Simulation summary

Calculations on the reaction Fe(acac)2* + F* + Sn(acac)2(g) → Fe(acac)3* + SnF(acac)(g) at a top Fe atom (originally bonded to 5 F) on FeF3(01-12) at its fivefold site (1.33 nm² cell) with HSE06-D3(BJ)//r2SCAN+rVV10 (remark: not checked against measurements; a state may be metastable; crowded by its periodic images) yield a ligand-uptake reaction energy of 1.14 eV.
With LDA, we obtain for a monolayer of AlInS3 adopting the α-In2Se3 structure, layer sequence S–In–S–Al–S from top to bottom (the polar form is the one with its fourfold metal below, in a form with sixfold metals and the middle anion off-centre, on its own relaxed lattice) (remark: not checked against measurements) an energy relative to the polar form of 5.95 meV per 5-atom cell.